Computed values

[PBEsol ΔSCF on r²SCAN+rVV10 geometries] pristine (010) facet of β-phase Ga2O3, surface Ga atom (bonded to 3 O, and to Cl of the adsorbate; level with the adsorbate-free surface's top heavy atom) beside intact adsorbed MoO2Cl2, at a coverage of 0.73/nm² (remark: its lab check passed, but had no case like this; the surface is metastable, as it has a lower form; at best metastable, as a reacted form is lower): Ga 2p3/2 CLS relative to the substrate component = 0.08 eV
[PBEsol ΔSCF on r²SCAN+rVV10 geometries] bare GaN(10-10) surface, surface Ga atom (bonded to 3 N, and to S of the adsorbate; 0.1 Å below the adsorbate-free surface's top heavy atom) beside intact adsorbed EtSH, at a coverage of 1.01/nm² (remark: its lab check passed, but had no case like this; at best metastable, as a reacted form is lower): Ga 2p3/2 CLS relative to the substrate component = 0.35 eV
[PBEsol ΔSCF on r²SCAN+rVV10 geometries] amorphous InGaZnO4 with 6.9 OH per nm², surface Ga atom (bonded to 3 O, and to O of the adsorbate; 0.9 Å below the adsorbate-free surface's top heavy atom) beside the adsorbed product of the step O-H* + O-AlMe(OiPr)* → (O)2Al(OiPr)* + CH4 (earlier: AlMe2(OiPr) monomer binds at O-H and loses Me as CH4), coverage 0.86 per nm² (remark: its lab check passed, but had no case like this; one small patch, and a learned potential made the glass; the surface is metastable, as it has a lower form; the product may have lower forms): Ga 2p3/2 CLS relative to the substrate component = 1.02 eV
[r²SCAN ΔSCF on r²SCAN+rVV10 geometries] bare GaAs(110), surface Ga atom (bonded to 3 As, and to O of the adsorbate; 0.4 Å below the adsorbate-free surface's top heavy atom; one of 3 alike) beside reacted N2O (split into N2 (with no bond to the surface) and O (on Ga)), coverage 0.74 per nm² (remark: its lab check passed, but had no case like this; other products may be lower): Ga 2p3/2 CLS relative to the substrate component = 0.02 eV, initial-state contribution to the Ga 2p3/2 core-level shift relative to the substrate peak = -0.34 eV, screening component of the substrate-referenced gallium 2p3/2 binding-energy shift = 0.36 eV